Computed values

We ran DFT-PBEsol on Ga2CS (space group I-42d) and found that its low-frequency dielectric constant is 13.